formula, system, functional, remark, result
an N dangling bond (backed by three Ga) with added F near the interface of SiO2 on the polar faces of GaN, "1.1 Å into the GaN from interface 2, the N face, (000-1), of GaN against SiO2", HSE06 hybrid DFT, "one site in one model; the site was built around H, so may be tight; a lower structure may be missing; the passivant doesn't stay bonded at the defect; the defect moves or rebonds away from this site; not checked against measurements", "passivation energy referenced to molecular F₂ (negative = exothermic, E_F at mid-gap of GaN) -0.98 eV; passivation energy E_pass (HF in, 1/2 H₂ out, negative = exothermic) at midgap Fermi level of GaN 1.93 eV"
V_O–F pair near the Al₂O₃/GaN(0001) heterointerface, "a-Al₂O₃/GaN(0001) Ga-face, interface 1, 1.1 Å into the a-Al₂O₃", r2SCAN meta-GGA, one site in one model; includes a wider rearrangement of the stack; a lower structure may be missing; not checked against measurements, "passivation energy referenced to molecular F₂ (negative = exothermic, E_F at mid-gap of GaN) -5.05 eV; passivation energy E_pass (HF in, 1/2 H₂ out, negative = exothermic) at midgap Fermi level of GaN -2.23 eV"
"interfacial N dangling bond backed by two Al and one Ga, with F added, in Si₃N₄ on the polar faces of Al₀.₂₅Ga₀.₇₅N", "interface 2 (Si₃N₄ on N-polar Al₀.₂₅Ga₀.₇₅N(0001̄)), 1.0 Å into the Al₀.₂₅Ga₀.₇₅N", r2SCAN meta-GGA, "one site in one model; the site was built around H, so may be tight; a lower structure may be missing; the passivant doesn't stay bonded at the defect; the defect moves or rebonds away from this site; its depth differs with its charge; not checked against measurements", "passivation energy referenced to molecular F₂ (negative = exothermic, E_F at mid-gap of Al₀.₂₅Ga₀.₇₅N) -2.33 eV; passivation energy E_pass (HF in, 1/2 H₂ out, negative = exothermic) at midgap Fermi level of Al₀.₂₅Ga₀.₇₅N 0.48 eV"
Se vacancy–F complex near the amorphous Al₂O₃/monolayer WSe₂ interface, "defect depth 1.6 Å from interface 1, host monolayer WSe₂", r²SCAN+rVV10, one site in one model; includes a wider rearrangement of the stack; not checked against measurements, "reaction energy for passivation exchanging atoms with gas-phase F₂, Fermi level at mid-gap of monolayer WSe₂, exothermic negative -4.71 eV; passivation reaction energy (negative if exothermic) from HF, releasing 1/2 H2 (Fermi level at mid-gap of monolayer WSe2) -1.90 eV"